Calculated properties

Crystal	Space group	Case	Functional	Remark	Conduction-band effective mass [m_e]	measured
spinel Y$_{2}$CdSe$_{4}$	Fd-3m, No. 227	[110]–[001] shear strain: +2.25%	GLLB-SC	-	0.20	-
aluminum tantalate (AlTaO$_{4}$)	I4$_{1}$md, No. 109	+3% biaxial strain in (001), no Poisson relaxation	GGA-PBE	-	1.12	-
GeTiO4	P312	-1% biaxial strain in the (0001) plane	GGA-PBEsol	-	1.78	-
Al$_{4}$Sb$_{3}$As	P-43m, No. 215	-	revPBE+D3(BJ)	-	0.17	-
GaAl$_{2}$In$_{2}$Y$_{3}$N$_{8}$	Cm, No. 8	ε_[100] = -2.4%, uniaxial	LDA	doubtful	0.43	-
In2GaAlO6	R3	at 2 GPa	RPBE	-	0.24	-
Zn$_{3}$Te$_{2}$S	Cmc2$_{1}$, No. 36	-	r²SCAN	-	0.14	-
K2ZrO3	Pnma	+4.5% shear strain between [001] and [010]	r²SCAN	-	0.54	-
Cd2SSe	P3m1	+0.5% uniaxial strain along [11-20]	GGA-PBEsol	-	0.08	-
HfSiC2	P63mc	-	GGA-PBEsol	-	0.48	-
Mo4Se3Te5	Pm	-3% biaxial strain in the (001) plane, other dimensions held	GLLB-SC	doubtful	0.43	-
AlGaO$_{3}$	R-3, No. 148	+2.4% [0001] uniaxial strain, lateral dimensions fixed	LDA	-	0.30	-
SnSiO$_{4}$	Cc, No. 9	+2.4% [010] uniaxial strain, lateral dimensions fixed	GGA-PBEsol	-	0.55	-
CsCl-type cesium iodide	-	2 GPa	GGA-PBE	doubtful: the pseudopotential, basis or grid may have caused an error	0.27	CsI (CsCl type, Pm-3m) at ambient pressure: electron mass = 0.42 m_e (band mass, not polaron mass)
Au$_{6}$Cs$_{4}$S$_{5}$	P31m, No. 157	1 GPa	GGA-PBEsol	-	0.61	-
Ag$_{6}$ZnCl$_{8}$	Fm-3m, No. 225	-	GGA-PBEsol	-	0.27	-